Simulation summary

ωB97M(2)//PBE0-D3(BJ) run on the gas-phase reaction ReO3Cl → ReO3 + Cl finished: bond dissociation enthalpy at 298 K = 409.0 kJ/mol
PBE0-D3(BJ) run on gas-phase reaction WF4(OH)2 → WF4(OH) + OH (remark: not checked against measurements) finished: bond dissociation enthalpy at 298 K = 364.5 kJ/mol, entropy of reaction at 298 K and 1 bar = 158 J/(mol K)
r2SCAN-D4//PBE0-D3(BJ) run on gas-phase reaction SiH2(CO) → SiH2 + CO (remark: not checked against measurements) finished: bond dissociation enthalpy at 298 K = 151.3 kJ/mol
PBE0-D3(BJ) run on the gas-phase reaction GaHI2 → GaI2 + H (remark: not checked against measurements) finished: bond dissociation enthalpy at 298 K = 285.6 kJ/mol, entropy of reaction at 298 K and 1 bar = 117 J/(mol K)